{"compound": "tetragonal Rh3NiGa2", "space_group": "P4/mmm, tetragonal", "system": "(110) facet, film 8.4 angstroms in thickness", "method": "r2SCAN", "density of states N(E) averaged over approximately E_F ± 0.2 eV [states/eV per atom]": 0.539, "maximum local spin moment [Bohr magnetons]": 1.121}
{"compound": "HfNb2TiO8", "space_group": "Pm", "system": "N substituting for O (site 4 of 8), 1 in 16", "method": "SOGGA11", "remark": "doubtful: it includes the strain energy of another functional's geometry", "substitution energy [eV]": 2.19}
{"compound": "chalcopyrite ZnGeAs2", "space_group": "I-42d", "system": "Pt substituting for Ge, 1 in 8", "method": "SevenNet-l3i5 (machine-learned potential)", "substitution energy [eV]": 0.61}
{"compound": "monoclinic InAlSe3", "space_group": "Cc, monoclinic", "system": "Ge_In, substitution level 1/6", "method": "r2SCAN+D3(BJ)", "a-axis length [Å]": 3.907, "lattice parameter b [Å]": 20.25, "unit-cell edge length c [Å]": 6.417, "average distance from the impurity site to the 6 nearest atoms [Å]": 2.708, "volume change per atom [%]": -0.889}